First-principles data

[HSE06] hexagonal BaTiO3, Cl substituting for O (Cl_O), Wyckoff site 6h, x = 0.52, y = 0.04, z = 0.25 (remark: further charges may be stable; The perfect crystal gains by a distortion that a defect or a carrier set off in another calculation, so it is probably unstable at 0 K, and these numbers are for the undistorted form): ε(+/0) − Ev = 3.32 eV, Ec − ε(+/0) = 0.00 eV
[r2SCAN+rVV10] Pb2Pt3O8 in C2/m: calculated monolayer band gap = 1.91 eV, calculated minimum direct band gap of the monolayer = 1.92 eV, calculated monolayer band gap with spin-orbit coupling = 1.86 eV
[r2SCAN] α-Zr2N2S, (0001)-oriented surface, terminated by half a plane of S, with Zr beneath: surface energy per unit area = 1.15 J m⁻²
[r2SCAN+rVV10] C10H8CuN2O6V2 in P-1: stacking period per layer in the parent crystal = 9.70 angstrom, d_min (interlayer, atom to atom) = 2.16 angstrom
[r2SCAN] Li13Sn5 in P-3m1, (10-11) surface, ending in Li over Li, Li, Li, Sn, Li, Li and Sn: E_vac − EF = 2.79 eV
[r2SCAN+rVV10] Ba2PtCu in R3m, (0001)-oriented surface, Ba-terminated, with PtCu beneath: average surface energy = 0.26 J m⁻², cleavage energy per unit area = 33.0 meV/Å^2, directionally averaged mean tensile surface stress f = -0.2 N/m
[r2SCAN] La2Pt4CuSi3 in P-4m2, (001)-oriented surface, Si-terminated, with 2 Pt beneath: E_vac − EF = 4.73 eV
[HSE06 on a learned potential's paths] La2Zr2O7 pyrochlore, La vacancy migration, ion charge: 3, path: the easiest: migration energy barrier = 2.65 eV